Computed values

compound & symmetry & case & theory & result \\
\hline
B4 Co2 Fe1 Ni1 & Pm, #6 & B-site C (site 3 of 4), 1/16 substitution & r²SCAN & length of lattice vector a 3.879 Å; cell length b 3.012 Å; c lattice constant 5.222 Å; mean dopant-site bond length (CN = 9) 2.028 Å; relative variation of the volume per atom -0.074 % \\
WMo3S6Te2 & P3m1 & Cr substituting for Mo (site 1 of 3), 1 in 9 & r2SCAN+rVV10 & length of lattice vector a 3.251 Å; c lattice constant 25.78 Å; mean dopant-site bond length (CN = 6) 2.344 Å; relative variation of the volume per atom -0.742 % \\